Simulation summary

Q: What does r2SCAN+rVV10 give for the reaction O-SiHMe2* + O3 → O-SiHMe(OOOMe)* (oxidant's insertion; following O-H* + SiH2Me2 → O-SiHMe2* + H2; the grafted Si is bonded to one O of the surface) on α-cristobalite SiO2(101) with 4.9 single silanols per nm² (1.63 nm² cell) (remark: not checked against measurements; other bonds change too)?
A: The reaction energy relative to the separated reactants is -3.10 eV.

Task: estimate the PBEsol ΔSCF on r2SCAN+rVV10 geometries result for a surface O atom (bonded to H and 2 La, and to Zr of the adsorbate; level with the adsorbate-free surface's top heavy atom; one of 2 alike) beside the adsorbed product of the step O-Zr(C5H5)(NMe2)2* + H2O → O-Zr(C5H5)(NMe2)(OH)* + HNMe2 (earlier: ZrCp(NMe2)3 binds at O-H and loses NMe2 as HNMe2) on (0001) face of hexagonal-phase La2O3 after hydroxylation, with OH at an areal density of 10.0 nm⁻² (adsorbed at an areal density of 0.83/nm²) (remark: its lab check passed, but had no case like this; one of several forms of this termination; the surface is metastable, as it has a lower form; the substrate's O line converged slowly; the product may have lower forms; a little less sure, as it converged slowly).
Answer: XPS chemical shift of O 1s from the substrate component 2.12 eV

Task: estimate the r2SCAN+rVV10 result for Pca2₁ HfO2 with La on 6.25% and Ta on 6.25% of the cation sites (εxx = εyy = 0% referred to the polar phase's (001) plane, this phase's own lowest-energy orientation, one SQS realization, Hf28La2Ta2O64) (remark: not checked against measurements).
Answer: shortest axis of the pseudocubic unit cell 5.058 Å, intermediate-length cell edge in the pseudocubic setting 5.080 Å and longest pseudocubic lattice constant 5.255 Å

Task: estimate the LAK on r2SCAN geometries result for cubic SrTiO3 (Pm-3m) doped with Cl on 2.08% of the O sites (1.0×10²¹ cm⁻³) (periodically repeated neutral dopants, lattice constants fixed at the undoped r2SCAN values, no SOC) (remark: not checked against measurements; forms that distort the whole host were lower).
Answer: height of the Fermi level above the conduction band bottom for rigid-band doping of the pure crystal to the same free-electron density 0.147 eV and Fermi-level density of states N(EF) for the same number of electrons in rigid host bands 1.3e+22 per eV per cm³

Task: estimate the DFT (r2SCAN) result for Ti on the Hf site next to H at an interstitial site in ferroelectric orthorhombic HfO2 (charge -3, C1 symmetry, local vibrational mode: the 2nd highest of 3).
Answer: harm. freq. 1408 cm⁻¹ and harmonic LVM frequency ω after D-for-H substitution at the defect 1008 cm⁻¹

Task: estimate the r2SCAN+rVV10 result for one Cs atom on free-standing monolayer 1H-WS2 with a vacancy of one W and three of its S neighbours (cut from the upper face) (where it lands from above).
Answer: Cs Bader charge 0.88 e, Hirshfeld moment on Cs 0.01 μ_B, total spin moment of the cell 1 μ_B, nearest-neighbour Cs–S distance 3.56 Å and nearest-neighbour Cs–W distance 4.03 Å

Task: estimate the LAK on r2SCAN geometries result for a Zn atom (neighbours O at 1.86, 1.95, 1.96 and 2.10 Å; nearest metal Zn at 2.62 Å; 2.49 Å from the defect) at interstitial H (charge +1; as a hydroxyl; nearest metals Zn at 2.4 Å, Zn at 2.5 Å, Zn at 2.6 Å, Zn at 2.8 Å and Zn at 2.8 Å) in Ga-Zn-O in the amorphous phase (Ga:Zn at. ratio 1:5) (remark: such values missed their lab check; a learned potential made the glass).
Answer: electric quadrupole interaction constant C_Q(⁶⁷Zn) 26.1 MHz and asymmetry parameter η of the electric field gradient tensor 0.52

Q: What does HISS give for Ga on a lattice site next to Zn on a lattice site in Si-I (spin magnetic moments of 1 and 0 μB in charge states 0 and -1, respectively) (remark: this method missed its lab check)?
A: The (0/−) CTL above the VBM is 0.32 eV and the (0/−) CTL below the CBM is 1.09 eV.

Q: What does RPBE give for diffusion of the pair of substitutional Mg and a vacancy on Al sites along the (211) twin boundary in θ-CuAl2 (remark: not checked against measurements; a lower path may exist)?
A: The migration energy along [01-1] is 1.00 eV, the migration activation energy in-plane, at right angles to [01-1] is 1.00 eV, the excess migration barrier over bulk for the easiest direction is 0.05 eV and the migration barrier in the easiest direction minus the bulk's, plus the segregation energy is -0.38 eV.

Task: estimate the HSE06 (relaxed in HSE06) result for a substitutional fluorine impurity (F_O) in low-density (5.24 g cm⁻³) amorphous InGaZnO4 (threefold O site in the pristine host, with Ga at 1.87 Å and In at 2.11 and 2.15 Å) (remark: a learned potential made the glass; not checked against measurements; one site in one model; it settled at another place or with other bonds).
Answer: Fermi level, counted upwards from the conduction band minimum, at which the ion takes two electrons and parts into a neutral O vacancy and a distant ion (charge +1) 0.10 eV

Q: What does r2SCAN ΔSCF on r2SCAN+rVV10 geometries give for a surface Zn atom (bonded to 3 O, and to S of the adsorbate; 0.1 Å above the adsorbate-free surface's top heavy atom; Zn-O 1.91 to 2.01 Å, Zn-adsorbate S 2.43 Å) beside reacted H2S (split into SH (on Zn) and H (on O)) on pristine (10-10)-oriented slab of wurtzite-phase ZnO (adsorbed at an areal density of 0.75/nm²) (remark: its lab check passed, but had no case like this; its calibration, in a metal, may not carry over; other products may be lower)?
A: The BE(Zn 2p3/2) relative to E_vac of the surface prior to adsorption (single-line experimental calibration) is 1026.31 eV.

Q: What does rev-vdW-DF2 give for H loss from adsorbed CH3OH to give CH2OH* and H* on Mo(321) after preadsorption of 2.4 C5H5 per nm² (surface cell area 1.67 nm²) (remark: not checked against measurements; the layer has a lower arrangement that the search missed)?
A: The reaction energy with each species adsorbed separately is -0.34 eV.

Q: What does DFT (r2SCAN) give for hexagonal B2Hf in P6/mmm (AlB2-type, uniaxial tension along [10-10], other stress components relaxed)?
A: The transverse strain along [-12-10] at 12.5% tensile strain is -1.1 %, the transverse strain along [-12-10] at 13.8% tensile strain is -1.2 % and the transverse strain along [-12-10] at 15% tensile strain is -1.3 %.

Task: estimate the HSE06 ΔSCF on r2SCAN+rVV10 geometries result for a surface Si atom (bonded to Si and 2 Ge, and to F of the adsorbate; 0.5 Å below the adsorbate-free surface's top heavy atom; one of 2 alike) beside reacted ClF3 (split into Cl (on Ge) and 3 × F (on Si)) on bare Si0.5Ge0.5(100) slab with surface dimers buckled in a p(2 × 2) pattern (adsorbed at an areal density of 0.82/nm²) (remark: one random arrangement of the alloy; other products may be lower).
Answer: BE(Si 2p3/2) relative to E_vac of the surface prior to adsorption (single-line experimental calibration) 105.31 eV and XPS chemical shift of Si 2p3/2 from the substrate component 1.09 eV

Task: estimate the LAK on r2SCAN geometries result for InSb (F-43m) with Be on 6.25% of the In sites (9.0×10²⁰ cm⁻³) (periodic array of neutral dopants, at the undoped r2SCAN+rVV10 lattice, no spin-orbit coupling) (remark: not checked against measurements).
Answer: hole–dopant scattering potential (rms matrix element × cell volume) for states 0.68 Å⁻¹ apart and 0.27 eV from the band edge 9 eV Å³

Q: What does DFT (r2SCAN) give for an O atom (bonded to 1 In and 2 Ga; 2.47 Å from the defect) at interstitial H (charge -1; as a hydroxyl; nearest metals Ga at 2.4 Å, In at 2.5 Å, In at 2.6 Å, Ga at 3.1 Å and In at 3.2 Å) in In-Ga-O in the amorphous phase (In:Ga at. ratio 1:1) (remark: such values missed their lab check; a learned potential made the glass; metals trap two of the electrons, and in HSE06 such forms are almost never as stable as charge +1; includes a lasting rearrangement of the glass)?
A: The C_Q(¹⁷O) is 4.51 MHz and the asymmetry parameter η of the electric field gradient tensor is 0.37.

Task: estimate the hybrid DFT (HSE06) result for Ru on Ge's site in rutile GeO2 in P42/mnm (charge 0, spin 1, about D2h symmetry, nucleus: O with 2 Ge at 1.88 Å and 1 Ru at 1.95 Å, 1.95 Å from the atom with the most spin, mean of 2 alike).
Answer: ¹⁷O principal hyperfine coupling constant (smallest in magnitude) 3.26 MHz, ¹⁷O HFC principal value Aii (second largest in magnitude) 6.88 MHz, ¹⁷O principal hyperfine coupling constant (largest in magnitude) -9.25 MHz and core-polarization contribution to the ¹⁷O isotropic hyperfine coupling constant 4.46 MHz

Task: estimate the hybrid DFT (HSE06) result for Cr on a lattice site in diamond-cubic Ge in Fd-3m (at the measured lattice, charge 0, spin 1, about Td symmetry, nucleus: Ge with 3 Ge at 2.45 Å and 1 Cr at 2.48 Å, 2.48 Å from the atom with the most spin, mean of 4 alike) (remark: may be spin-contaminated).
Answer: net spin within the atom's Voronoi cell -0.188 electrons, l = 0 projected spin population in the atom's PAW sphere -0.025 electrons, p-projected spin magnetization within the atom's PAW sphere -0.121 electrons and d-projected spin magnetization within the atom's PAW sphere 0.007 electrons

Q: What does HSE06 on r2SCAN geometries give for an O atom (bonded to 1 In and 3 Zn; 3.42 Å from the defect) at interstitial H (charge -1; as a hydroxyl; nearest metals In at 2.3 Å, Zn at 2.4 Å, In at 2.5 Å, In at 2.7 Å and In at 2.9 Å) in amorphous 10:1:1 indium-gallium-zinc oxide (remark: such values missed their lab check; a learned potential made the glass; it may ionize in a larger cell; metals trap two of the electrons, and in HSE06 such forms are almost never as stable as charge +1; includes a lasting rearrangement of the glass)?
A: The C_Q(¹⁷O) is -2.05 MHz.

Task: estimate the PBEsol on HSE06 geometries result for B on the Si site next to Mg on the Si site in 4H-CSi (4H polytype, charge -2, spin 1/2, on the quasi-cubic site of Si and the quasi-cubic site of Si, about C1 symmetry, nucleus: Si with 4 C at 1.87 to 1.90 Å, 4.36 Å from the atom with the most spin).
Answer: net spin within the atom's Voronoi cell 0.013 electrons

Q: What does rev-vdW-DF2 on r2SCAN+rVV10 geometries give for one Xe atom in hydrogenated amorphous silicon (a-Si:H) containing 10% hydrogen (H12Si108 supercell) (at one cell's bottleneck, in a ring of 15 Si atoms, centred 1.26 Å from the nearest atom of the undisturbed glass, closest contact Xe to H 2.64 Å) (remark: not checked against measurements; a learned potential made the glass)?
A: The gas permeation barrier, taken as the maximum insertion energy along the easiest path through the glass with respect to the free gas is 4.29 eV and the diffusion barrier (highest point on the lowest-barrier path through the glass, relative to the lowest-energy site) is 3.07 eV.

Task: estimate the LAK on r2SCAN geometries result for an In atom (bonded to 6 O; 2.78 Å from the defect) at interstitial H (charge +1; as a hydroxyl; nearest metals In at 2.6 Å, Zn at 2.7 Å, In at 2.8 Å, In at 2.8 Å and Ga at 2.9 Å) in amorphous In-Ga-Zn oxide (In:Ga:Zn = 5:1:6) (remark: such values missed their lab check, which had only other elements; a learned potential made the glass; the sign means little, as η is near 1).
Answer: ¹¹⁵In nuclear quadrupole coupling constant (C_Q) 213 MHz

Q: What does DFT (r2SCAN) give for Nb on the Cd site in sphalerite-type CdTe (spin magnetic moments of 1 and 2 μB in charge states +2 and +1, respectively) (remark: one charge would lose its carrier to a band; this method missed its lab check)?
A: The (2+/+) CTL above the VBM is -0.01 eV and the (2+/+) CTL below the CBM is 1.18 eV.

Q: What does G0W0@ωB97X-D3(BJ)//ωB97X-D3(BJ) give for gaseous SiCl2(CO) (name: carbonyldichlorosilicon)?
A: The electron binding energy of occupied level 7, numbered downward from the highest with degenerate levels taken together is 15.1 eV, the electron binding energy of occupied level 8, numbered downward from the highest with degenerate levels taken together is 17.0 eV and the electron binding energy of occupied level 9, numbered downward from the highest with degenerate levels taken together is 17.6 eV.

Task: estimate the r2SCAN+rVV10 result for the reaction N(surface) + 3/2 F2(g) → 3 F(surface) + 1/2 N2(g) on GaN(10-10) bearing one F on each top Ga and one H on each top N, with 1.0 × 10¹⁴ N cm⁻² replaced by 3 F each (0.99 nm² surface cell) (remark: not checked against measurements; a rebuilt layer, which a real surface needn't reach).
Answer: mean ΔE_rxn from zero up to this coverage -8.45 eV

Q: What does DFT (r2SCAN) give for Zn2SnO4 (P4122) with Si on 6.25% of the Zn sites (1.5×10²¹ cm⁻³) (periodic array of neutral dopants, site beside 4 O, at the undoped r2SCAN lattice, site symmetry 2) (remark: not checked against measurements; another form is close in energy, and other methods may prefer it)?
A: The average Si nearest-neighbor distance is 1.668 Å, the min. NN distance of Si is 1.660 Å, the maximum nearest-neighbour distance of Si is 1.676 Å, the Si offset from the regular lattice position is 0.02 Å, the average first-shell distance around the replaced atom in the undoped lattice is 1.994 Å and the average linear lattice expansion if the cell were free to relax is 0.263 %.

Task: estimate the DFT (r2SCAN) result for Ca on the Y site next to H at an interstitial site in cubic O3Y2 (q = 0, Y site (6 × O, 2.28 Å)) (remark: such values missed their lab check, which had only other elements).
Answer: defect-induced change in the 3d binding energy of one yttrium atom 4.2 Å from the center of the defect (initial-state model, relative to the perfect crystal) 0.00 eV

Task: estimate the rev-vdW-DF2 result for an ordered monolayer of the carboxylic acid C12H22O2 (R-COOH → RCOO* + ½ H2, R = undec-10-enyl) on clean NiAl(110) surface (coverage 3.46 molecules nm⁻², 2 per surface cell) (remark: this kind of calculation missed its lab check).
Answer: monolayer thickness (top atom of the uncoated surface to top atom of the molecules, excluding H) 11.4 Å

Q: What does PBEsol on HSE06 geometries give for Ga on As's site next to Ga on As's site in zinc-blende GaAs in F-43m (charge +1, spin 1/2, about Cs symmetry, nucleus: Ga with 3 As at 2.45 to 2.54 Å and 1 Ga at 2.56 Å, 5.14 Å from the atom with the most spin) (remark: the ground state is unsure)?
A: The net spin within the atom's Voronoi cell is -0.004 electrons.

Task: estimate the r2SCAN+rVV10 result for Cd on Ge's site in cristobalite-like GeSe2 in I-42d.
Answer: number of singly occupied orbitals in the 0 charge state 0.0, number of singly occupied orbitals in the -1 charge state 1 and number of singly occupied orbitals in the -2 charge state 0.0

Q: What does r2SCAN+rVV10 give for Hf0.5Zr0.5O2:Si,Ce (3.12 and 3.12 cat%, respectively) in the monoclinic P21/c phase (stress-free, Hf15Zr15SiCeO64 SQS supercell, one configuration)?
A: The effective coordination of Ce atoms is 6.5, the d_mean(Ce), bond length is 2.241 Å, the effective coordination of O atoms is 3.2 and the d_mean(O), bond length is 2.107 Å.

Task: estimate the DFT (r2SCAN) result for an O atom (bonded to 1 Ga and 2 Zn; 3.16 Å from the defect) at an O vacancy (charge +2; the missing O was bonded to 2 In and 2 Zn; nearest metals Zn at 2.2 Å, Zn at 2.2 Å, Ga at 2.7 Å, In at 2.8 Å and In at 2.9 Å) in amorphous 1:1:4 indium-gallium-zinc oxide (remark: not checked against measurements; a learned potential made the glass; without the cell's charged background, about 0.2 eV higher per unit of positive charge; with the core hole its sign may differ).
Answer: ΔEB(O 1s, initial state) with respect to the pristine-film O average -0.15 eV and change in the atom's initial-state O 1s binding energy on introducing the defect 0.08 eV